DFT results

NaLi3Ge8N12 (Cm)
functional: GGA-PBEsol
mean interatomic distance between lithium and its 4 nearest neighbouring atoms: 2.152 Å
mean interatomic distance between sodium and its 4 nearest neighbouring atoms: 2.305 Å

LiBO2 (P21/c)
functional: GGA-PBEsol
mean interatomic distance between lithium and its 4 nearest neighbouring atoms: 1.961 Å